Simulation summary

Compound & System & Functional & Remark & Solute segregation energy from the preferred site in bulk molybdenum (negative for binding) [eV] \\
\hline
Cl diffusion along the coincidence interface of Mo(110) with N-terminated wurtzite AlN(000-1) & matched at 6:5 surface cells, rotated by 19.5°, AlN strained by 1.4% and -0.6% & r2SCAN meta-GGA & this method missed its lab check; an idealized interface & -2.86 \\
grain boundary diffusion of Ag in bcc Mo along the Σ3(112)[1-10] symmetric tilt boundary & - & r2SCAN meta-GGA & this method missed its lab check & -0.39 \\
H diffusion along the Mo(110)/N-terminated TiN(111) coincidence interface & 14:13 surface unit cells, twist angle 0.8°, in-plane strain in TiN of 0.2% and -2.7% & DFT (PBEsol) & the same calculation in r2SCAN missed its lab check; an idealized interface & -0.78 \\